DFT results

[r²SCAN+rVV10] a free-standing (112) film of 8 cation layers cut from tetragonal (P42/nmc) HfO2, indexed on a 3.6 × 3.6 × 5.2 Å cell, with 1 × (O replaced by NH) on each face per 36 Å² cell (remark: not checked against measurements; it may have no barrier to the lower form; only metastable): surface stress along the 5.04 Å cell edge (tensile positive) = -3.32 N/m, magnitude of the surface shear stress along the 5.04 Å cell edge = 0.60 N/m
[r²SCAN+rVV10] a free-standing (100) film of 4 cation layers cut from polar orthorhombic (Pca21) Hf0.5Zr0.5O2, polar axis c, Hf and Zr in alternate planes, with 2 H2O taken up on each face per 26 Å² cell (remark: not checked against measurements): surface stress along the 5.04 Å cell edge (tensile positive) = 0.52 N/m, surface stress ⊥ 5.04 Å cell edge (+ tensile, − compressive) = -1.18 N/m, magnitude of the surface shear stress along the 5.04 Å cell edge = 1.29 N/m